DFT results

Compound & Functional & Result \\
\hline
Ge in Si(001) under +2% strain exposed to H at Δμ_H = −0.115 eV & DFT (r2SCAN) & surface formation energy 0.404 J/m2; Δμ at which the surface clears -1.07 eV; distance from a phase boundary 0.077 eV \\
Ge in Si(001) at −3.7% strain under H at Δμ = −0.12 eV & VASP (PBE) & surface formation energy 0.340 J/m2; Δμ at which the surface clears -0.905 eV; mean surface stress τ 0.858 N/m; distance from a phase boundary 0.056 eV; ΔE (segregation) -0.0333 eV \\